DFT results

- Co substituted on the Sc site at the Al<sub>3</sub>Sc (L1₂) Σ11 (113)[1-10] symmetric tilt boundary, 0.9 at/nm² of solute: r2SCAN (remark: the functionals differ on the solute's moment) Co impurity moment 1.12 μ_B
- Ge (space group Fd-3m), ordered alloy with Se on 1 of 16 Ge sites, neutral Ge15Se cell of symmetry F-43m, in tension along [111], other stresses relaxed: r2SCAN transverse strain perpendicular to the loading direction and to [1-10] at 15% tensile strain -2.3 %, transverse strain perpendicular to the loading direction and to [1-10] at 16.2% tensile strain -2.4 %, transverse strain perpendicular to the loading direction and to [1-10] at 17.5% tensile strain -2.5 %, transverse strain perpendicular to the loading direction and to [1-10] at 20% tensile strain -2.6 %, transverse strain perpendicular to the loading direction and to [1-10] at 22.5% tensile strain -2.7 %
- adsorbate-free Ta(110) surface, ordered monolayer of the sulfonic acid C18H38O3S (R-SO3H → RSO3* + ½ H2, R = octadecyl): BEEF-vdW on rev-vdW-DF2 geometries (remark: this kind of calculation missed its lab check) grafting density σ with minimum energy per molecule (σ = 3.72, 4.35 or 5.21) 3.72 molecules/nm²
- (101)-oriented α-cristobalite SiO<sub>2</sub> with a single-silanol surface concentration of 4.9 × 10¹⁴ cm⁻², C atom (in C4H11N2Sb; bonded to 3 H and N; C-N 1.47 Å; one of 2 alike) of the adsorbed product of the step O-Sb(NMe2)2* + H → O-Sb(NMe2)(NMeCH2)* + H2 (earlier: Sb(NMe2)3 binds at O-H and loses NMe2 as HNMe2), surface coverage 0.61 nm⁻²: r2SCAN ΔSCF on r2SCAN+rVV10 geometries (remark: its lab check passed, but had no case like this; the product may have lower forms; less sure, as electrons probably drifted into a level that the hole pulls down) C 1s core-level binding energy (CLBE, from the surface's pre-adsorption vacuum level, aligned to one measured peak) 291.22 eV